Simulation summary

With PBEsol, we obtain for CuHg2InTeS3 (P1) a volume of 25.0 Å³/atom.
Calculations on MoWRh4Cu2 (Cmmm) with r2SCAN yield a mean distance from Mo to its 12 nearest neighbours of 2.683 Å.
Calculations on Ge3C (R-3m) (+2.4% equibiaxial strain in (0001)) with GFN1-xTB (tight binding) (remark: without LO-TO splitting) yield a highest zone-center phonon of 540 cm-1.
Calculations on wurtzite cadmium selenide (P6_3mc) (-1% equibiaxial strain in (10-10)) with BEEF-vdW yield an energy relative to the unstrained cell of 1.380 meV/atom and a mean in-plane stress, positive in tension of -0.598 GPa.